LDA gives Sn at the B position in a sheet of BN (under +1.6% of biaxial strain in its plane, 1 in 16) a total spin moment per cell of 1 μ_B and a largest local spin magnetic moment μ_spin of 0.527 μ_B.
PBE+D3(BJ) predicts that the (112̄0) facet of ordered In₀.₅Al₀.₅P₀.₅Sb₀.₅ (space group R3m) (8.6 Å film) (remark: doubtful: it includes the strain energy of another functional's geometry) has a surface energy per unit area of 0.73 J/m^2.
r2SCAN gives SrMgSe₂ (space group P4/mmm) a V/N of 26.4 Å³/atom.
r2SCAN gives the (001) facet of AgCu (space group P4/nmm) (14.3 Å film) an average nearest-neighbour interatomic distance of 2.591 Å, a separation of the film's two opposite outermost atomic planes of 12.41 Å and a minimum distance between any two atoms of 2.488 Å.